Calculated properties

Crystal; Symmetry; Method; Remark; ωLO(Γ) [cm^-1]
holmium phosphate (HoPO₄); #141; r²SCAN0; the highest of several in any direction; 1233